First-principles data

SiO2 on 4H-SiC(11-20), Si atom (bonded to 4 O at 1.58 to 1.62 Å; 3.8 Å from the defect's centre; 3.3 Å into the amorphous SiO2 from the other interface) at interstitial C (charge +2; 3.9 Å into the amorphous SiO2 from the interface) in a stack; HSE06 ΔSCF (remark: atoms' shifts narrowly missed their lab check; one small model of the interface; includes a wider rearrangement of the stack; not converged with the cell's size; the frozen core made Si's shifts 12% too large in test molecules; includes this model's interface dipole); Si 2p binding energy minus its average over interior sites of the 4H-SiC without the defect: 2.59 eV
HfSiO4 on Si(001), Si atom (bonded to 1 O at 1.67 Å, 2 Si at 2.36 to 2.37 Å and 1 Hf at 2.79 Å; 1.3 Å from the defect's centre; 0.4 Å into the Si from the interface) at an O vacancy (charge 0; 0.4 Å into the amorphous HfSiO4 from the interface) in a stack; PBEsol ΔSCF on HSE06 geometries (remark: atoms' shifts narrowly missed their lab check; one small model of the interface; the frozen core made Si's shifts 12% too large in test molecules); Si 2p binding energy shift with respect to the average in the interior of defect-free silicon: 0.25 eV; Si 2p binding energy shift due to initial-state effects, relative to the line averaged over the silicon interior before the defect is introduced: -0.09 eV; screening contribution to the Si 2p binding-energy shift with respect to the average inside the silicon without the defect: 0.34 eV
(001)Si/Si₄O₅N₂ structure, Si atom (bonded to 2 O at 1.64 to 1.65 Å and 2 Si at 2.28 to 2.32 Å; bonded to the added O; 1.2 Å into the Si from the interface) at interstitial O (charge 0; 0.5 Å into the Si from the interface) in a stack; r²SCAN ΔSCF on HSE06 geometries (remark: atoms' shifts narrowly missed their lab check; one small model of the interface; the frozen core made Si's shifts 12% too large in test molecules); Si 2p binding energy shift with respect to the average in the interior of defect-free silicon: 1.44 eV
4H-CSi, complex formed by a substitutional Ga impurity at the Si site and a substitutional Cl impurity at the C site, 4H polytype, charge -2, on the C site with 4 Si at 1.88 to 1.90 Å and the Si site with 4 C at 1.88 to 1.89 Å, atom: Si with 3 C at 1.85 to 1.86 Å and 3 Si at 2.48 to 2.49 Å, 2.6 Å from the defect; PBEsol ΔSCF on r²SCAN geometries (remark: such values missed their lab check; the frozen core may make Si's shifts 10 to 20% too large); ΔEB(Si 2p) relative to the same site in the perfect lattice: -1.56 eV; ΔEB(Si 2p) relative to the perfect-crystal Si site average: -1.54 eV